DFT results

ordered GeSe0.25S0.75 in P-1, point defect Sn_Ge, ordered-alloy cell, site 2i, S coordination number 3, mean interatomic distance to these S atoms 2.44 Å by r2SCAN+rVV10 with HSE06 band edges → only thermodynamically stable charge state 0.00 e
As1 Ge1 Se1 in Pnna, point defect Te_Se by HSE06 hybrid DFT (remark: a further charge may be stable) → only thermodynamically stable charge state 0.00 e
tellurantimony (Sb2Te3), point defect Ir_Sb by DD-RSH-CAM (remark: this method missed its lab check) → only thermodynamically stable charge state 0.00 e
rutile TiO2 in P42/mnm, point defect Ce_Ti by HSE06 hybrid DFT (remark: a charge may not be stable; a further charge may be stable; not checked against measurements) → only thermodynamically stable charge state 0.00 e
ordered Mg0.125Zn0.875Se in F-43m, point defect O_Se, site 16e of an ordered alloy, neighbours 3×Zn and 1×Mg, ⟨d⟩ = 2.47 Å by DD-RSH-CAM → only thermodynamically stable charge state 0.00 e